Q: What does vdW-DF3-opt2 give for CeOs4P12 [Im-3]?
A: The G_iso is 121 GPa, the polycrystalline Young's modulus E is 297 GPa, the isotropic Poisson's ratio is 0.224, the second-order elastic constant C11 is 349 GPa, the second-order elastic constant C12 is 94.8 GPa and the second-order elastic constant C13 is 94.8 GPa.